Calculations on double perovskite Tl2NiMnO6 (transition: Curie) with r2SCAN+U fit to orders, Monte Carlo yield a Curie temperature from energy mapping of 132 K.